Simulation summary

According to optB88-vdW//rev-vdW-DF2, the decomposition of adsorbed SiOC(CH3)(CHC(CH3)(O)) to adsorbed acetylacetonate and adsorbed atomic silicon on the (111) surface of iridium (acac: acetylacetonate) (remark: the same calculation in rev-vdW-DF2 missed its lab check) has an activation energy (E_a) relative to the adsorbed reactant state of 0.60 eV.

At the r2SCAN meta-GGA level, an O atom (neighbours Ga at 1.86 Å (which has 3 O), Ga at 1.99 Å (6 O), In at 2.11 Å (6 O), In at 2.57 Å (5 O); 2.87 Å from the defect) at an O vacancy holding one H (charge 0; as H on metal; the missing O was bonded to 2 Ga and 1 Zn; nearest metals Ga at 1.6 Å, Zn at 2.1 Å, Ga at 2.3 Å, Ga at 3.1 Å and Zn at 3.1 Å) in In-Ga-Zn oxide (amorphous, 1:2:1 metal atomic ratio) (remark: a learned potential made the glass; this form is never the stable one in HSE06) shows a N_s↑ − N_s↓ in the atom's PAW sphere of 0.004 electrons and a l = 1 projected spin population in the atom's PAW augmentation sphere of 0.058 electrons.

At the RPBE on rescaled rev-vdW-DF2 geometries level, the γ-TiAl(110) slab with one Zn-for-Al substitution 5.5 Å from its Al-terminated surface (reference cell for Miller indices: 4 atoms) (remark: the same calculation in rev-vdW-DF2 missed its lab check on pure metals) shows a Zn_Al defect formation energy with chemical potentials from solid Zn and solid Al of 0.44 eV.

At the r2SCAN meta-GGA level, a vacancy of C next to interstitial H in 4H-SiC (space group P63mc) (4H polytype, charge 0, Cs symmetry, local vibrational mode: the highest of 2, mainly a stretch of Si-H) (remark: rough, as the stretch pulls hard on its neighbours) shows a H→D isotope shift of the defect's harmonic vibrational frequency of -379.4 cm-1, a ratio of harmonic wavenumbers before and after replacing the H atom in the defect with deuterium of 1.371 and an isotopic shift Δν in the harmonic approximation (³⁰Si relative to ²⁸Si at a site 1.59 Å from the H of the defect) of -1.0 cm-1.

At the harmonic transition-state theory on optB88-vdW//rev-vdW-DF2 level, the reaction Hacac* → acac* + H* on Al-terminated θ-CuAl2(001) (Hacac: acetylacetone (enol), acac: acetylacetonate) (remark: the same calculation in rev-vdW-DF2 missed its lab check on barriers; the surface itself rearranges) shows a lg(k_rev/s⁻¹) at 300 °C, site-normalised, unit coverages of 1.8.

According to HSE06+rVV10 on r²SCAN+rVV10 geometries, single Bi atom on free-standing monolayer 1H-WS2 with a V_WS3 vacancy complex (one W and three neighbouring S, cut from the upper face) (remark: not checked against measurements) has a through-layer migration barrier for an atom landing on the upper face, relative to its landing site of 1.92 eV and an E_b(bottom→top) through the sheet, referenced to the landing site of 1.81 eV.

According to B2GP-PLYP-D3(BJ)//ωB97X-D3(BJ), F⁻ formation from gaseous AsF2Br by electron-induced ion-pair dissociation, leaving AsFBr⁺ (remark: not checked against measurements) has a thermochemical onset at 0 K of 9.93 eV.

At the CCSD(T)//ωB97X-D3(BJ) level, the gas-phase dissociative electron attachment e⁻ + TeCl(NMe2) → TeCl⁻ + NMe2 (remark: not checked against measurements) shows a thermochemical onset at 0 K of -0.29 eV.

At the HSE06 ΔSCF on r²SCAN+rVV10 geometries level, a C atom (in C4H12NSi; bonded to 2 H, N and C; one of 2 alike) of the adsorbed product of the step Si-H* + SiH2(NEt2)2 → Si-SiH2(NEt2)* + HNEt2 on Si(100)-(2×1), with one H on each dimer atom (coverage 0.85 per nm²) (remark: not checked against measurements; the product may have lower forms) shows a core-level C 1s binding-energy shift (relative to C bonded to 2 H, N and C in gaseous SiH2(NEt2)2) of -0.69 eV.

According to transition-state theory on HSE06-D3(BJ)//r²SCAN+rVV10, the reaction O-H* + Ru(tmm)(CO)3 → O-Ru(CO)3(tmm·H)* (Ru(tmm)(CO)3 = tricarbonyl(trimethylenemethane)ruthenium) at a full inhibitor layer of (dimethylamino)trimethylsilane (bound by SiMe3(NMe2) + H* → SiC3H9* + C2H7N; 2.5 per nm²), less one molecule per cell, on a-Si2N2O with mixed termination (1.7 NH2 + 3.4 OH + 3.4 NH per nm²) (10 Pa gas pressure, 1.18 nm² cell) (remark: not checked against measurements; its edge-sharing tetrahedra may be unusually reactive; one patch of a glass that a learned potential made; the product can fall back, so it assumes a further step that takes 1 s; the slab has a lower form; with estimated vibrations) has a log10 of the net rate per site in s⁻¹ at 150 °C, ignoring competing reactions of -22.3, a log10 of the net rate per site in s⁻¹ at 250 °C, ignoring competing reactions of -20.6 and a log10 of the net rate per site in s⁻¹ at 350 °C, ignoring competing reactions of -19.5.

According to ωB97M-V//ωB97X-D3(BJ), the dissociative (e,2e) ionization of gas-phase SiH3(NH2) to NH2⁺ and neutral SiH3 (remark: not checked against measurements) has a thermochemical onset at 0 K of 15.51 eV.

At the r²SCAN+rVV10//rev-vdW-DF2 level, the reaction MoCl* → Mo* + Cl* on Mo(321) (remark: this method puts whole depositions too far uphill) shows a reaction energy with each species adsorbed separately of -0.05 eV.

At the rev-vdW-DF2 level, the reaction Ti(CH3)* + H* → Ti* + CH4* on Si-terminated C54-TiSi2(111) (remark: the saddle is only one stage's, and another may be higher; DFT didn't follow the whole path) shows a transition-state Ti–C bond length for the bond being broken of 2.12 Å, a C···H distance in the TS geometry (bond making) of 1.64 Å, an absolute value of the transition-state imaginary frequency, frozen slab of 856 cm-1, a Bader charge on the adsorbate in the transition state (net) of 0.69 e and a change in forward activation energy on including zero-point energy of 0.00 eV.

According to scalar-relativistic r²SCAN, a free pair of neutral helium and scandium atoms (lowest electronic state found, positive when Sc carries the partial positive charge) has an electric dipole moment μ(r = 0.05 Å) of 0.69 D, an electric dipole moment μ(r = 0.07 Å) of 1.00 D, an electric dipole moment μ(r = 0.1 Å) of 1.10 D, an electric dipole moment μ(r = 0.125 Å) of 1.03 D, an electric dipole moment μ(r = 0.15 Å) of 0.54 D and an electric dipole moment μ(r = 0.2 Å) of 0.36 D.

According to r²SCAN + SOC + Boltzmann transport, C14 Be2Re (remark: the same calculation in r2SCAN missed its lab check) has a ρ_ph along the a axis at 673 K of 48.1 uOhm cm, a ρ_ph along the c axis at 673 K of 33.8 uOhm cm and a ρ_ph,avg at 673 K (average over directions) of 42.2 uOhm cm.

According to RPBE//rev-vdW-DF2, the reaction CNH* → NH* + C* on Si-terminated hexagonal MoSi2(10-11) (remark: not checked against measurements) has a reaction energy with each species adsorbed separately of -0.61 eV.

At the r2SCAN meta-GGA level, a Ga atom (bonded to 5 O; 2.81 Å from the defect) at an O vacancy (charge 0; the missing O was bonded to 1 In, 1 Ga and 1 Zn; nearest metals Ga at 1.8 Å, In at 2.1 Å, Zn at 2.4 Å, Ga at 2.8 Å and Ga at 3.2 Å) in amorphous InGaZnO4 (remark: such values missed their lab check; a learned potential made the glass; it may ionize in a larger cell) shows a ⁷¹Ga C_Q of 19.3 MHz and an EFG tensor asymmetry of 0.06.

At the LC-ωPBE-D3(BJ)/SMD//B3LYP-D4 level, Ge–N bond breaking by OH⁻(aq) in the Ge(OH)3-NHGe(OH)3 cluster model of an oxidized Ge nitride surface (explicit solvation by 3 further H2O, 1 mol dm⁻³ etchant, by an associative mechanism) (remark: this method missed its lab check) shows a Gibbs energy ΔG at 25 °C of the third intermediate (an adduct) referenced to infinitely separated reactants of 4.8 kJ/mol and a Gibbs free energy of the product complex relative to the separated reactants at 25 °C of -23.4 kJ/mol.

At the r2SCAN meta-GGA level, a P interstitial defect in Cu (space group Fm-3m, No. 225) (P_PH3 = P_H2 = 1 bar, solid solution only, compounds not considered) (remark: not checked against measurements) shows a log10 of the equilibrium concentration of dissolved P in atoms per host atom at 100 °C of -30.0, a log10 of the equilibrium concentration of dissolved P in atoms per host atom at 400 °C of -15.8 and a log10 of the equilibrium concentration of dissolved P in atoms per host atom at 800 °C of -9.1.

At the r²SCAN ΔSCF on r²SCAN+rVV10 geometries level, a Hf atom (in C3H9HfO3; bonded to 3 O, and to 2 O of the surface) of the adsorbed product of the step O-H* + Hf(OMe)4 → O-Hf(OMe)3* + MeOH on hydroxylated m-HfO2(-111) with terminal and bridging OH coverages of 2.3 and 2.3 nm⁻² (0.76 nm⁻² coverage) (remark: its lab check passed, but had no case like this; its calibration, in a metal, may not carry over; the product may have lower forms; less sure for a transition metal in a compound) shows a Hf 4f7/2 BE (vs. E_vac of the adsorbate-free surface, one-point calibration to experiment) of 21.32 eV.

According to r²SCAN on HSE06 geometries, B on Si's site next to O on N's site in β-Si3N4 (space group P63/m) (charge -1, spin 1/2, on the N site with 3 Si at a mean 1.74 Å, about C1 symmetry, nucleus: Si with 4 N at 1.71 to 1.74 Å, 4.56 Å from the atom with the most spin) (remark: this charge is never the stable one; the isotropic part lacks core polarization) has an isotropic hyperfine interaction with the ²⁹Si nucleus of -47.1 MHz and an A_dip(²⁹Si) (A∥ = A_iso + 2A_dip) of -2.37 MHz.

At the r²SCAN with HSE06 band edges level, As substituting for Ga in Al7GaN8 (space group Cm, No. 8) (atomically ordered alloy) (remark: such peaks were too low in GaN) shows an emission peak energy for radiative hole capture in charge state 0 of 1.79 eV.

At the DD-PBE0 on HSE06 geometries level, B substituting for Si next to B substituting for Si in α-quartz SiO2 (space group P3221, No. 154) (charge -1, spin 1/2, about C1 symmetry, nucleus: B with 4 O at 1.42 to 1.61 Å, part of the defect, 1.61 Å from the atom with the most spin) shows an isotropic hyperfine parameter a for ¹¹B of -14.7 MHz, a dipolar hyperfine coupling T of ¹¹B (A∥ = a_iso + 2T) of 3.23 MHz, an e²qQ/h for ¹¹B of 1.44 MHz and a net unpaired spin inside the atomic Voronoi polyhedron of -0.011 electrons.

At the optB88-vdW//rev-vdW-DF2 level, splitting of Ru(PF3)5* into Ru(PF3)4* and PF3* on the (0001) face of ruthenium with preadsorbed oxygen at 7.5 × 10¹⁴ cm⁻² (slab area 1.59 × 10⁻¹⁴ cm² per cell) (remark: the same calculation in rev-vdW-DF2 missed its lab check on clean surfaces' barriers) shows an activation energy (E_a) relative to the adsorbed reactant state of 0.83 eV and an apparent activation barrier, referenced to the gas-phase reactant of -0.17 eV.